| Compound | Space group | Case | Theory | Result |
|---|---|---|---|---|
| V2AlC | P63/mmc | Cu migration by the vacancy mechanism, on Al's site, paired with a vacancy of Al | r2SCAN meta-GGA | magnetic moment of Cu (at the transition state) 0.0 μB; relaxation volume (at the transition state) 0.0 Å³; shortest Cu-V distance (at the transition state) 2.70 Å; shortest Cu-Al distance (at the transition state) 2.74 Å |
| AlTa₂C | P6₃/mmc, hexagonal | Cu interstitial defect | r2SCAN meta-GGA | magnetic moment of Cu 0.0 μB; relaxation volume 7.9 Å³; shortest Cu-Al distance 2.21 Å; shortest Cu-Ta distance 2.80 Å |